Computed values

In3GaN4 (space group #156)
functional: PBEsol
volume per atom: 14.5 A^3/atom

MnFePtPd (space group Pmmm), at 10 GPa
functional: r2SCAN
electronic density of states near the Fermi level (within about 0.4 eV): 0.518 states/eV per atom
maximum local spin moment: 3.880 Bohr magnetons

AuPdCo2Ge4 (space group #6)
functional: RPBE
electronic density of states near the Fermi level (within about 0.2 eV): 0.450 states/eV per atom

HfSSe (space group #156), +2.25% [1-100]/[0001] shear strain
functional: SevenNet-l3i5+D3(BJ) (machine-learned potential)
remark: without LO-TO splitting
ω_max(Γ): 318 cm-1

CrO2 (chromium(IV) oxide) (space group #62), ferromagnetic (010) planes stacked antiferromagnetically
functional: r2SCAN
calculated Eg: 0.00 eV

NiO8Cl2, sheet, +1% biaxial strain in its plane
functional: HSE06
calculated Eg: 5.51 eV

WMo2S6 (space group #8), +1.5% [010] uniaxial strain
functional: HSE06@PBE
calculated Eg: 1.30 eV

ZnS (zinc monosulfide) (space group #186), +0.75% [0001] uniaxial strain
functional: PBEsol
avg. transverse strain εT: -0.143 %